First-principles data

[r2SCAN+rVV10] Lu2ZrO5 (space group C2/c): ΔH_f = -3.8 eV per atom
[optB88-vdW] AgBTe₂ (space group #122) (remark: doubtful: it includes the strain energy of another functional's geometry): ΔH_f = 0.2 eV per atom
[SCAN] AlB2-type CrB2 (space group P6/mmm): ΔH_f = -0.4 eV per atom; vs measured: formation enthalpy = -31 kcal/mol (C32, hexagonal)
[PBEsol] MgHgSi2P4 (space group I-4): ΔH_f = -0.3 eV per atom
[HSE06] SrMgPdSnGe (space group #20): ΔH_f = -0.6 eV per atom
[RPA@r2SCAN] CsLi₂P (space group #166) (remark: doubtful: it includes the strain energy of another functional's geometry): ΔH_f = -0.7 eV per atom
[r2SCAN-L] Ta₂PtAl₃ (space group #166) (remark: doubtful: it includes the strain energy of another functional's geometry): ΔH_f = -0.6 eV per atom
[r2SCAN+D3(BJ)] BaCu₂GeS₃Se (space group #1): ΔH_f = -0.9 eV per atom
[r²SCAN] Fe₅Ni (space group #123) (remark: not the ground state): ΔH_f = 0.0 eV per atom
[AM05] calcium fluoride (CaF₂) (space group #58) (remark: doubtful: it includes the strain energy of another functional's geometry): ΔH_f = -3.8 eV per atom; vs measured: CaF2 (fluorite, Fm-3m): formation enthalpy = -1215 kJ/mol (298 K)
[HSE06] Mg₃Mn₂FePt₆ (space group #65) (remark: not the ground state): ΔH_f = -0.8 eV per atom
[OFR2] Cd₄S₂SeTe (space group #121) (remark: doubtful: it includes the strain energy of another functional's geometry): ΔH_f = -0.6 eV per atom
[r²SCAN] PtPdSn (space group #12): ΔH_f = -0.4 eV per atom
[PBEsol] Li2MgBr3Cl (space group Amm2): ΔH_f = -1.7 eV per atom
[HSE06] CsRhSe₂ (space group #164) (remark: doubtful: it includes the strain energy of another functional's geometry): ΔH_f = -0.9 eV per atom
[r²SCAN] Zn₄CdS₃Te₂ (space group #1): ΔH_f = -0.8 eV per atom
[SOGGA11] Mn₃ReGa₄Si₄ (space group #107): ΔH_f = -0.2 eV per atom
[HSE06] LuCuSnS₃ (space group #11): ΔH_f = -1.2 eV per atom
[HSE06] lead hexafluorozirconate (PbZrF₆) (space group #225): ΔH_f = -3.4 eV per atom
[PBEsol] calcium thiogallate (CaGa₂S₄) (space group #66): ΔH_f = -1.2 eV per atom
[HSE06] TiAuIn (space group #216) (remark: doubtful: it includes the strain energy of another functional's geometry): ΔH_f = -0.3 eV per atom
[PET-OMat-S (machine-learned potential)] ordered Rb₂S₀.₅Te₀.₅ (space group #166): ΔH_f = -1.0 eV per atom
[rVV10] SnW₄S₃Se₇ (space group #156): ΔH_f = -0.3 eV per atom
[PBEsol] Sr₂PdSe (space group #166): ΔH_f = -1.2 eV per atom